Computed values

Within r²SCAN, an O atom (bonded to 4 In; 2.83 Å from the defect) at an O vacancy (charge 0; the missing O was bonded to 2 In and 1 Ga; nearest metals Ga at 1.6 Å, In at 2.0 Å, In at 2.6 Å, In at 2.9 Å and In at 3.7 Å) in amorphous In-Ga oxide (In:Ga = 3:1) (remark: not checked against measurements; a learned potential made the glass; with the core hole its sign may differ) is found to have an initial-state ΔBE(O 1s) vs. the O mean in the defect-free film of 0.21 eV and a ΔEB(O 1s, initial state) with respect to the same site in the defect-free cell of 0.08 eV. An O atom (bonded to 2 Ga and 1 Zn; to 1 In and 2 Ga without the defect; 3.81 Å from the defect) at an O vacancy (charge +2; the missing O was bonded to 2 In and 1 Ga; nearest metals Ga at 2.0 Å, In at 2.0 Å, In at 2.9 Å, In at 3.4 Å and Ga at 3.5 Å) in amorphous 1:2:1 indium-gallium-zinc oxide was studied in r²SCAN (remark: not checked against measurements; a learned potential made the glass; includes a lasting rearrangement of the glass; without the cell's charged background, about 0.2 eV higher per unit of positive charge; with the core hole its sign may differ), where its initial-state ΔBE(O 1s) vs. the O mean in the defect-free film equals -0.28 eV and its ΔEB(O 1s, initial state) with respect to the same site in the defect-free cell equals -0.46 eV. Within r²SCAN, an O atom (neighbours Ga at 1.82 Å (which has 4 O), In at 2.05 Å (4 O), Zn at 2.17 Å (4 O); 3.08 Å from the defect) at an O vacancy holding one H (charge +1; as H on metal; the missing O was bonded to 2 In and 1 Ga; nearest metals Ga at 1.7 Å, In at 2.1 Å, Zn at 3.3 Å, In at 3.4 Å and In at 3.6 Å) in amorphous InGaZnO4 of low density (4.75 g/cm³) (remark: not checked against measurements; a learned potential made the glass; includes a lasting rearrangement of the glass; without the cell's charged background, about 0.2 eV higher per unit of positive charge; with the core hole its sign may differ) is found to have an initial-state ΔBE(O 1s) vs. the O mean in the defect-free film of -0.10 eV and a ΔEB(O 1s, initial state) with respect to the same site in the defect-free cell of 0.51 eV. Within r²SCAN, an O atom (neighbours Zn at 1.89 Å (which has 4 O), Zn at 1.91 Å (5 O), In at 2.10 Å (6 O); 3.59 Å from the defect) at an O vacancy holding one H (charge -1; as H on metal; the missing O was bonded to 3 In and 1 Zn; nearest metals In at 1.7 Å, In at 2.1 Å, In at 2.5 Å, In at 2.7 Å and Zn at 3.7 Å) in amorphous 3:1:2 indium-gallium-zinc oxide (remark: not checked against measurements; a learned potential made the glass; it may ionize in a larger cell; metals trap two of the electrons, and in HSE06 such forms are almost never as stable as charge +1; without the cell's charged background, about 0.2 eV higher per unit of positive charge; with the core hole its sign may differ) is found to have an initial-state ΔBE(O 1s) vs. the O mean in the defect-free film of -0.74 eV and a ΔEB(O 1s, initial state) with respect to the same site in the defect-free cell of -0.30 eV. An O atom (neighbours Ga at 1.80 Å (which has 4 O), Zn at 1.88 Å (4 O), Zn at 2.03 Å (4 O)) in amorphous Ga-Zn mixed oxide with a molar Ga-to-Zn ratio of 1:1 (defect-free, melt-quenched sample 2) was studied in r²SCAN (remark: not checked against measurements; a learned potential made the glass), where its initial-state ΔBE(O 1s) vs. the O mean in the defect-free film equals -0.28 eV. Within r²SCAN, an O atom (bonded to 1 Ga and 3 Zn; 3.93 Å from the defect) at interstitial H (charge -1; as H on metal; nearest metals Ga at 1.5 Å, Zn at 2.6 Å, Ga at 3.0 Å, Ga at 3.0 Å and Ga at 3.1 Å) in amorphous 1:3:2 indium-gallium-zinc oxide (remark: not checked against measurements; a learned potential made the glass; usually not the lowest form at this charge; without the cell's charged background, about 0.2 eV higher per unit of positive charge; with the core hole its sign may differ) is found to have an initial-state ΔBE(O 1s) vs. the O mean in the defect-free film of 0.49 eV and a ΔEB(O 1s, initial state) with respect to the same site in the defect-free cell of -0.09 eV. An O atom (bonded to 3 In and 1 Zn; 3.30 Å from the defect) at an O vacancy (charge 0; the missing O was bonded to 2 In and 2 Zn; nearest metals Zn at 1.6 Å, In at 2.0 Å, Zn at 2.1 Å, In at 2.3 Å and Zn at 3.4 Å) in amorphous In-Zn mixed oxide with a molar In-to-Zn ratio of 1:1 was studied in r²SCAN (remark: not checked against measurements; a learned potential made the glass; it may ionize in a larger cell; with the core hole its sign may differ), where its initial-state ΔBE(O 1s) vs. the O mean in the defect-free film equals 0.06 eV and its ΔEB(O 1s, initial state) with respect to the same site in the defect-free cell equals -0.07 eV. Within r²SCAN, an O atom (bonded to 2 In, 1 Ga and 1 Zn; 3.97 Å from the defect) at interstitial H (charge -1; as a hydroxyl; nearest metals In at 2.6 Å, In at 2.6 Å, In at 3.2 Å, Ga at 3.3 Å and Zn at 3.7 Å) in amorphous 3:1:1 indium-gallium-zinc oxide (remark: not checked against measurements; a learned potential made the glass; metals trap two of the electrons, and in HSE06 such forms are almost never as stable as charge +1; without the cell's charged background, about 0.2 eV higher per unit of positive charge; with the core hole its sign may differ) is found to have an initial-state ΔBE(O 1s) vs. the O mean in the defect-free film of 0.09 eV and a ΔEB(O 1s, initial state) with respect to the same site in the defect-free cell of -0.08 eV. Within r²SCAN, an O atom (bonded to 4 In; 2.67 Å from the defect) at an O vacancy holding two H (charge +2; as one H on metal and a hydroxyl; the missing O was bonded to 4 In; nearest metals In at 2.0 Å, In at 2.1 Å, In at 2.7 Å, In at 2.8 Å and In at 3.8 Å) in amorphous-phase In₂O₃ (remark: not checked against measurements; a learned potential made the glass; without the cell's charged background, about 0.2 eV higher per unit of positive charge; with the core hole its sign may differ) is found to have an initial-state ΔBE(O 1s) vs. the O mean in the defect-free film of 0.65 eV and a ΔEB(O 1s, initial state) with respect to the same site in the defect-free cell of 0.14 eV. Within r²SCAN, an O atom (neighbours In at 2.04 Å (which has 4 O), Zn at 2.05 Å (5 O), Zn at 2.06 Å (4 O), In at 2.20 Å (4 O); 2.32 Å from the defect) at an O vacancy holding one H (charge +1; as H on metal; the missing O was bonded to 4 In; nearest metals In at 1.9 Å, In at 2.2 Å, In at 2.5 Å, Zn at 2.9 Å and In at 2.9 Å) in amorphous In-Zn mixed oxide with a molar In-to-Zn ratio of 1:2 (remark: not checked against measurements; a learned potential made the glass; without the cell's charged background, about 0.2 eV higher per unit of positive charge; with the core hole its sign may differ) is found to have an initial-state ΔBE(O 1s) vs. the O mean in the defect-free film of 0.45 eV and a ΔEB(O 1s, initial state) with respect to the same site in the defect-free cell of 0.72 eV. An O atom (bonded to 1 In, 1 Ga and 1 Zn; 1.81 Å from the defect) at interstitial H (charge +1; as a hydroxyl; nearest metals Ga at 2.4 Å, Ga at 2.6 Å, In at 2.8 Å, Zn at 3.1 Å and In at 3.3 Å) in amorphous 1:1:2 indium-gallium-zinc oxide was studied in r²SCAN (remark: not checked against measurements; a learned potential made the glass; without the cell's charged background, about 0.2 eV higher per unit of positive charge; with the core hole its sign may differ), where its initial-state ΔBE(O 1s) vs. the O mean in the defect-free film equals 0.07 eV and its ΔEB(O 1s, initial state) with respect to the same site in the defect-free cell equals 0.32 eV. An O atom (bonded to 1 In, 2 Ga and 1 Zn; 3.24 Å from the defect) at interstitial H (charge -1; as H on metal; nearest metals In at 1.9 Å, In at 2.0 Å, In at 2.8 Å, In at 3.1 Å and In at 3.4 Å) in amorphous 2:2:1 indium-gallium-zinc oxide was studied in r²SCAN (remark: not checked against measurements; a learned potential made the glass; usually not the lowest form at this charge; without the cell's charged background, about 0.2 eV higher per unit of positive charge; with the core hole its sign may differ), where its initial-state ΔBE(O 1s) vs. the O mean in the defect-free film equals 0.25 eV and its ΔEB(O 1s, initial state) with respect to the same site in the defect-free cell equals 0.00 eV.